Task: estimate the DFT-HSE06 result for the S_N–V_N center in aluminium nitride (AlN) (charge -1, spin 1/2, about C1 symmetry, nucleus: Al with 4 N at 1.86 to 1.90 Å, 6.07 Å from the atom with the most spin) (remark: the isotropic part lacks core polarization).
Answer: smallest-magnitude principal value of the ²⁷Al hyperfine tensor 22.2 MHz, intermediate-magnitude principal component of A(²⁷Al) 22.3 MHz and aluminum-27 A-tensor principal value with the largest magnitude 27.0 MHz

Task: estimate the DFT-HSE06 result for Mg on Al's site next to Si on Al's site in theta-Al2O3 (C2/m) (charge -1, spin 1/2, on the Al site with 4 O at a mean 1.77 Å and the Al site with 6 O at a mean 1.93 Å, about C1 symmetry, nucleus: Al with 6 O at 1.82 to 2.05 Å, 3.31 Å from the atom with the most spin) (remark: this charge is never the stable one; the isotropic part lacks core polarization).
Answer: smallest-magnitude principal value of the ²⁷Al hyperfine tensor 70.4 MHz, intermediate-magnitude principal component of A(²⁷Al) 70.4 MHz and aluminum-27 A-tensor principal value with the largest magnitude 81.3 MHz